In6Al7 (R-3m), (0001) surface | RPBE | E_ads(N) from RPBE -0.71 eV
La4CoSn8 (Pmm2), (001) surface | RPBE | E_ads(N) from RPBE -0.21 eV